Calculated properties

| crystal | symmetry | system | functional | density of states within about 0.4 eV of the Fermi level [states/eV per atom] |
|---|---|---|---|---|
| hexagonal Sb2Te | P-3m1 | Ga substituting for Sb (site 2 of 3), 1 in 24 | rev-vdW-DF2 | 0.256 |